compound & space group & system & functional & remark & result \\
\hline
(OH + H)/Ge(100)-(2×1) with one pair on every dimer and all pairs oriented alike along the row & - & band of the symmetric C-H stretch of CH3 bonded to Si (3 modes per cell) at the reacting site after the step O-H* + SiMe3(NMe2) → O-SiMe3* + HNMe2, 1.3 nm² surface cell & r2SCAN+rVV10 & not checked against measurements; the product may have lower forms & infrared intensity I$_⊥$ (per cell, field perpendicular to the surface plane) 2.0 km/mol \\
held-flat layered hexagonal GaN with P on the anion site at 2.08% occupancy & - & Ga$_{48}$PN$_{47}$ supercell, cell shape and volume relaxed to zero stress & HSE06 on r2SCAN+rVV10 geometries & not checked against measurements & ΔE relative to wurtzite 492.3 meV per formula unit \\
amorphous indium gallium oxide with an atomic In:Ga ratio of 3:1 & - & O atom (bonded to 3 In and 1 Ga; 3.64 Å from the defect) at interstitial H (charge -1; as H on metal; nearest metals Ga at 1.7 Å, In at 2.0 Å, Ga at 2.6 Å, In at 3.6 Å and Ga at 3.7 Å) & r²SCAN & not checked against measurements; a learned potential made the glass; usually not the lowest form at this charge; without the cell's charged background, about 0.2 eV higher per unit of positive charge; with the core hole its sign may differ & O 1s XPS binding energy shift (initial-state approximation) referenced to the mean of all O sites in the defect-free film 0.28 eV; initial-state O 1s core-level binding energy shift relative to the same atom in the defect-free structure -0.27 eV \\
the reaction Al(iPr-amd)(CH3)2* → Al(CH3)2* + iPr-amd* on Al/Cu-terminated θ-CuAl2(101) & - & iPr-amd: N,N'-diisopropylacetamidinate & r2SCAN+rVV10//rev-vdW-DF2 & the same calculation in rev-vdW-DF2 missed its lab check & activation energy from the adsorbed reactant 0.16 eV; E$_a$,app (from the gas-phase reactant) -0.99 eV \\
additional vanadium atom in the amorphous Ni$_{50}$Ta$_{50}$ matrix & - & largest-void insertion with ionic relaxation, mean of the per-site values & PBEsol on r2SCAN geometries & the same calculation in r2SCAN missed its lab check; a learned potential made the glass; single hops understate the barrier to diffusion & migration barrier of the lowest-energy single hop, relative to its starting site 1.22 eV \\
Sn interface diffusion at the Cu(111) ∥ β-Si$_3$N$_4$(0001) CSL interface & - & 9:1 supercell match, relative rotation 0°, with the strain (-0.3% and -0.3%) applied to Si$_3$N$_4$ & PBEsol & the same calculation in r2SCAN missed its lab check; an idealized interface & Q along [$\bar{1}$01] (formation + migration) 1.74 eV; Q along [1$\bar{2}$1] (formation + migration) 1.74 eV \\
rhombohedral LaAlO3 & R-3c & Cr on Al's site, in its lowest form at each charge & HSE06 & rough, as the host's stress is far from linear; the supercell may bias an open shell's anisotropy; not checked against measurements & strain derivative of the formation energy in charge state 0 under tensile biaxial strain in the (001) plane -97 meV/%; strain derivative of the defect formation energy under uniaxial tension along [100], charge state 0 -21 meV/% \\
monoclinic-phase HfO$_2$($\bar{1}$11) without adsorbates & - & one impact of a neutral 25 eV Ar atom, 30° off-normal incidence, trajectory 1.97 Å from O 1.0 Å beneath the top and 0.48 Å from Hf 1.5 Å beneath the top, 0 K substrate, at the instant the projectile feels the largest force & RPBE on r2SCAN geometries & not checked against measurements; one trajectory, not a mean & potential energy change ΔE$_{pot}$ from the resting slab and far-off projectile 18.28 eV \\
amorphous InGaZnO_x (In/Ga/Zn molar ratio 4/1/1) & - & O atom (bonded to 3 In at 2.00 to 2.15 Å), undefected host, quenched structure no. 6 & r2SCAN with semicore states & such values missed their lab check; a learned potential made the glass & NQCC C_Q for ¹⁷O 5.65 MHz \\
Mg on Hf's site near the interface of monoclinic HfO2(001) on amorphous SiO2 & - & distance from interface 2 into m-HfO$_2$: 1.2 Å, site bonded to 7 oxygen atoms & r²SCAN & one site in one model; shallow levels aren't counted; a charge that is stable in HSE06 wasn't tried in r2SCAN & thermodynamically stable charge state at E$_F$ = E$_{VBM}$ of monoclinic HfO$_2$ 0.00 e; stable charge state at E$_F$ = E$_{CBM}$ of monoclinic HfO$_2$ -2 e \\
fluorinated MgO(111), with 13.1 bridging F per nm², after adsorbing 2.2 HF per nm² & - & removal of one surface atom as MgF2(g), 0.92 nm² cell & HSE06//r2SCAN+rVV10 & not checked against measurements; an upper bound & removal energy of the most easily removed site found, with surface species providing any ligands 4.52 eV \\
OsAl & Pm-3m & Li migration by the vacancy mechanism, on Al's site, paired with a vacancy of Al, rich limits set by the pure elements or spontaneous vacancies, ignoring other compounds & PBEsol on r2SCAN geometries & the same calculation in r2SCAN missed its lab check; a lower, disordered structure isn't counted; a lower path may be missing; diffusion in real samples may be far faster & activation energy for diffusion including vacancy formation in the osmium-rich limit 5.30 eV; activation energy for diffusion including vacancy formation in the aluminum-rich limit 6.01 eV \\
bare ($\bar{1}$11)-oriented monoclinic ZrO$_2$ surface & - & ordered monolayer of the carboxylic acid C13H10O2 (R-COOH → RCOO* + H*, R = biphenyl-4-yl, H* on a surface anion), 4.51 molecules/nm², 2 per cell & BEEF-vdW on rev-vdW-DF2 geometries & not checked against measurements & ΔE$_{rxn}$ per molecule (vs uncoated surface + gas, negative if favourable) -2.01 eV \\
(0001)-oriented β-Si$_3$N$_4$ covered by NH$_2$ and NH species at respective areal densities of 6.0 and 6.0 per nm² & - & etch step (*N)2(*NH)Si(CH3) + HF(g) → (*N)2(*NH)SiF + CH4(g) (HF replacing CH3), cell area 1.50 nm² & HSE06-D3(BJ)//r2SCAN+rVV10 & - & calculated E$_{gap}$ (thin slab, incl. surface states, before reaction) 4.18 eV; E$_{HOMO}$ (slab, before reaction, vs. vacuum) -4.92 eV; E$_{LUMO}$ (slab, before reaction, vs. vacuum) -0.74 eV; calculated thin-slab band gap including surface states after the reaction step and removal of any gaseous product 4.37 eV; position of the slab's highest occupied electronic level after the step and loss of any gaseous product (vacuum level set to zero) -5.14 eV; E$_{LUMO}$ of the reacted slab (E$_{vac}$ = 0, any gas product removed) -0.77 eV \\
amorphous InGaZnO4 with 6.9 OH per nm² & - & band of the O-H stretch of OH bonded to Ga (mixed with the O-H stretch of OH bonded to In and Zr; one mode per cell) at the reacting site after the step O-ZrCl3* + H2O → O-ZrCl2(OH)* + HCl (earlier: ZrCl4 binds at O-H and loses Cl as HCl), 1.2 nm² cell & PBEsol & such values missed their lab check in r2SCAN+rVV10; one small patch, and a learned potential made the glass; other bonds also changed, which the equation doesn't show; the product may have lower forms & harmonic vibrational frequency 3716 cm⁻¹ \\
As-site-doped GaAs (F-43m) with 6.9×10²⁰ Sn atoms per cm³ (3.12% of that sublattice) & - & periodic dopants in charge state q = 0, undoped lattice parameters from r2SCAN, w/o SOC & TASK on r2SCAN geometries & the same calculation in HSE06 missed its lab check & shift of the absorption edge to higher energy 0.180 eV \\
initially clean Au(100) after adsorption of 5.9 F atoms per nm² & - & reaction F(g) → F(surface), 1.34 nm² supercell & RPBE//r2SCAN+rVV10 & r2SCAN+rVV10 missed its lab check & average ΔE of reaction over the coverage range from zero to the present coverage -2.52 eV \\
amorphous gallium zinc oxide with an atomic Ga:Zn ratio of 5:1 & - & Ga atom (bonded to 4 O; 3.89 Å from the defect) at interstitial H (charge -1; as H on metal; nearest metals Ga at 1.6 Å, Ga at 2.6 Å, Ga at 2.7 Å, Ga at 2.8 Å and Zn at 2.9 Å) & LAK on r2SCAN geometries & such values missed their lab check; a learned potential made the glass; usually not the lowest form at this charge & quadrupole interaction constant C_Q of the ⁷¹Ga nucleus 10.1 MHz \\
rearranged form of fluorinated β-Ga2O3(010), with terminal F and bridging F & - & recoil ejection of O from the surface, kicked atom O (3 O-Ga bonds to the surface, height 1.75 Å below the highest atom), launched at 25° to the outward surface normal, azimuth random among open directions, cell area 1.37 nm², 0 K & PBEsol on r2SCAN geometries & not checked against measurements & frozen-geometry removal energy E$_{rem}$ of neutral O 8.09 eV \\
AlN(0001), with NH2 on three in four of the top Al atoms and NH3 on the rest & - & O atom (in CO2; bonded to C, and to Al of the surface) of reacted CO2 (turned into CH2NO2 (with NH2 from the slab, on Al)), coverage 1.00 per nm² & HSE06 ΔSCF on r2SCAN+rVV10 geometries & not checked against measurements; the slab has an unscreened polarization field; other products may be lower & E$_B$(O 1s) − E$_B$(O 1s, O bonded to C in CO$_2$ gas) -5.35 eV \\
niobium replacing one cobalt atom in the outermost layer of the (110) surface of CoSi$_2$ terminated by cobalt and silicon & - & - & r2SCAN+rVV10 on rescaled rev-vdW-DF2 geometries & the same calculation in rev-vdW-DF2 missed its lab check on pure metals; reference state: metastable, as the impurity lies lower away from the site & E$_{segr}$ from a like site at 3.8 Å depth to this site (negative if exothermic) -1.42 eV \\
yttrium-doped HfO$_2$ in the polar Pca2_1 phase, Y on 6.25% of cation sites with compensating V_O on 1.56% of O sites & - & on a (001) polar-phase template at +2% epitaxial strain, in its own energetically favored orientation, one Hf$_{30}$Y$_2$O$_{63}$ quasirandom configuration & LDA & not checked against measurements & energy above the polar Pca2_1 film -14.4 meV per formula unit \\
polar orthorhombic (Pca21) Hf0.5Zr0.5O2 with Ge on 6.25% of the cation sites and Ce on 6.25% of the cation sites & - & stress-free, one quasi-random Hf14Zr14Ge2Ce2O64 cell, uniform polarization reversal with the polar and spacer layers swapping roles & HSE06 on r2SCAN+rVV10 geometries & not checked against measurements; the band's highest image may be no saddle; may be too low, as this method's own top may lie elsewhere; another path to the same state is lower & polarization reversal barrier 12.5 meV per formula unit \\
quartz (silica) & P3$_2$21 & C-F pair (C$_{\mathrm{O}}$–F$_{\mathrm{O}}$), μ$_{tot}$(q = +3) = 0 μB, μ$_{tot}$(q = +2) = 1 μB & HISS & one charge is never the lowest (negative U); the pair isn't bound at some charges; an unsure charge correction & mass-weighted atomic displacement between the relaxed +3 and +2 charge states 1.96 amu^½ Å; largest atom displacement on changing charge state, +3/+2 0.16 angstrom \\